| compound | symmetry | theory | result |
|---|---|---|---|
| Sr3Al2PuO9 | P-3m1 | DFT (r2SCAN) | magnitude of m_s(Pu) with SOC 0.20 μB |
| Ba3Mn2IrO9 | R-3m | r2SCAN+U | magnitude of m_s(Ir) with SOC 0.19 μB |
| TlTi2Cl8 | P-1 | r2SCAN+U+rVV10 | magnitude of m_s(Ti) with SOC 0.43 μB; total spin magnetic moment with spin-orbit coupling 1.00 μB per formula unit |
| RbOsV2O8 | P-1 | DFT (r2SCAN) | magnitude of m_s(Os) with SOC 1.16 μB |